DFT results

Crystal, Space group, Case, Functional, Remark, Result
ZrCu₂Si₂, "Cmcm, orthorhombic", interstitial H atom (Hᵢ), r²SCAN, -, binding energy of one added H atom -0.34 eV; volume that one added H atom takes up 2.5 Å³; change of the cell's net moment with one H atom added 0.00 μB
Co₂Rh, "I4/mmm, tetragonal", interstitial H atom (Hᵢ), r²SCAN, -, binding energy of one added H atom -0.32 eV; volume that one added H atom takes up 1.6 Å³; change of the cell's net moment with one H atom added -0.49 μB; net moment lost on adding one H atom 0.49 μB
WNiB, "Pnma, orthorhombic", interstitial H atom (Hᵢ), GGA-PBEsol, -, binding energy of one added H atom -0.91 eV; volume that one added H atom takes up 2.4 Å³; change of the cell's net moment with one H atom added 0.00 μB
Nb₁₂WC₁₃, "R3̄, rhombohedral", interstitial H atom (Hᵢ), r²SCAN, -, binding energy of one added H atom -1.67 eV; volume that one added H atom takes up 4.3 Å³; change of the cell's net moment with one H atom added 0.00 μB
Ir24Zn13Si11, P-3m1, interstitial H, r²SCAN, -, binding energy of one added H atom -1.06 eV; volume that one added H atom takes up 6.6 Å³; change of the cell's net moment with one H atom added 0.00 μB
Li2BeGeTe4, I-4, interstitial H, r²SCAN+rVV10, -, binding energy of one added H atom -1.25 eV; volume that one added H atom takes up 15.8 Å³; change of the cell's net moment with one H atom added 1 μB
Ni2Ga2Al, P-3m1, interstitial H, r²SCAN, -, binding energy of one added H atom -0.67 eV; volume that one added H atom takes up 2.7 Å³; change of the cell's net moment with one H atom added 0.00 μB
TaNbC₂, "Fd3̄m, cubic", interstitial H atom (Hᵢ), r²SCAN, -, binding energy of one added H atom -1.81 eV; volume that one added H atom takes up 3.9 Å³; change of the cell's net moment with one H atom added 0.00 μB
Lu₃Al₅O₁₂ garnet, -, interstitial H atom (Hᵢ), r²SCAN, -, binding energy of one added H atom -3.11 eV; volume that one added H atom takes up 2.9 Å³; change of the cell's net moment with one H atom added 1 μB
Zr₂Co₃Al, "P4₃32, cubic", interstitial H atom (Hᵢ), r²SCAN, -, binding energy of one added H atom 0.12 eV; volume that one added H atom takes up 3.4 Å³; change of the cell's net moment with one H atom added 0.44 μB; net moment lost on adding one H atom -0.44 μB
MgMnCr₅Te₈, "C2/m, monoclinic", interstitial H atom (Hᵢ), r²SCAN, -, binding energy of one added H atom -0.95 eV; volume that one added H atom takes up 8.1 Å³; change of the cell's net moment with one H atom added -1 μB
PtCu2Be9, P-4m2, interstitial H, r²SCAN, in a cell of 24 atoms, binding energy of one added H atom -1.00 eV; volume that one added H atom takes up 3.6 Å³
InAl₄N₅, "Cmc2₁, orthorhombic", interstitial H atom (Hᵢ), r²SCAN, may include the filling of a band, binding energy of one added H atom -2.49 eV
CoNiBeGe, "F4̄3m, cubic", interstitial H atom (Hᵢ), r²SCAN, -, binding energy of one added H atom -1.37 eV; volume that one added H atom takes up 3.7 Å³; change of the cell's net moment with one H atom added 0.45 μB
TaOsIrZn, "P4₂/mmc, tetragonal", interstitial H atom (Hᵢ), r²SCAN, -, binding energy of one added H atom -0.76 eV; volume that one added H atom takes up 3.5 Å³; change of the cell's net moment with one H atom added 0.00 μB
Ni₂₅Si₉, "P3̄, trigonal", interstitial H atom (Hᵢ), r²SCAN, -, binding energy of one added H atom -0.14 eV; volume that one added H atom takes up 2.0 Å³; change of the cell's net moment with one H atom added 0.00 μB
gamma-Fe2SiO4, Fd-3m, interstitial H, r²SCAN+U, -, binding energy of one added H atom -2.25 eV; volume that one added H atom takes up 6.6 Å³; change of the cell's net moment with one H atom added 1 μB
CaNi₄B, "P6/mmm, hexagonal", interstitial H atom (Hᵢ), GGA-PBEsol, -, binding energy of one added H atom 0.52 eV; volume that one added H atom takes up 2.1 Å³; change of the cell's net moment with one H atom added -0.54 μB
YScMg₇Sn, "P4/mmm, tetragonal", interstitial H atom (Hᵢ), r²SCAN, sensitive to the k-mesh, binding energy of one added H atom 0.89 eV
Tc9Al8Ge10, I4mm, interstitial H, GGA-PBEsol, -, binding energy of one added H atom -0.81 eV; volume that one added H atom takes up 3.4 Å³; change of the cell's net moment with one H atom added 0.00 μB
Hf₂₆N₃₅, "C2/m, monoclinic", interstitial H atom (Hᵢ), r²SCAN, -, binding energy of one added H atom 2.56 eV; volume that one added H atom takes up -0.1 Å³; change of the cell's net moment with one H atom added 0.48 μB
LuOs₂SiC, "Cmcm, orthorhombic", interstitial H atom (Hᵢ), r²SCAN, -, binding energy of one added H atom -0.57 eV; volume that one added H atom takes up 1.8 Å³; change of the cell's net moment with one H atom added 0.00 μB
Ru₂Ga₅Ge, "Pnnm, orthorhombic", interstitial H atom (Hᵢ), GGA-PBEsol, -, binding energy of one added H atom -0.01 eV; volume that one added H atom takes up -0.7 Å³; change of the cell's net moment with one H atom added 0.00 μB
LuScPd, "I4₁22, tetragonal", interstitial H atom (Hᵢ), r²SCAN, -, binding energy of one added H atom 0.83 eV; volume that one added H atom takes up 0.2 Å³; change of the cell's net moment with one H atom added 0.00 μB